Simulation summary

Q: What does SevenNet-l3i5 (machine-learned potential) give for WCrB2 (Amm2, No. 38)?
A: The E_form is -0.47 eV/atom.

Q: What does HSE06@PBE give for Hg substituting for Cd (site 1 of 2) in Cd2ZnS3 (P3m1) (1 in 8)?
A: The calculated maximum gap around the Fermi energy is 1.928 eV and the calculated HOMO-LUMO gap is 1.928 eV.

Q: What does DFT-PBE give for neutral Vac_Se (5-fold site) in MnNi6Se8 (Fm-3m, No. 225) (supercell of 30 atoms)?
A: The mean radial shift ⟨Δr⟩ of the defect's first neighbours (negative if inward) is 0.187 angstrom and the largest host-atom relaxation distance is 0.446 angstrom.

Task: estimate the EAM (force field) result for the (110) surface of TiNi2Al (Fm-3m) (4.2 Å film).
Answer: surface energy 1.39 J/m²